{"formula": "CaSn2Bi2", "sg": "Cmcm, no. 63", "case": "neutral Bi_i defect, 30-atom supercell", "xc": "MS-B86bl", "DOS near EF (about ±0.4 eV) [states/eV per atom]": 0.489}
{"formula": "ScRuPtSn(100)", "sg": "I-4m2, no. 119", "case": "thickness t = 4.3 Å", "xc": "r2SCAN+SOC", "workfunction [eV]": 3.68}